With PBEsol, we obtain for Al₃Sc (Pm3̄m, #221) (L12, pulled along [111], free to relax laterally and in shear) (remark: not checked against measurements) an engineering strain at the peak of the tensile stress–strain curve of 27.5 %. Calculations on W (Im3̄m, #229) ([110] tensile deformation with full transverse and shear relaxation) with PBEsol (remark: not checked against measurements; in r2SCAN an instability sets in before the peak) yield an engineering strain at the peak of the tensile stress–strain curve of 30 %.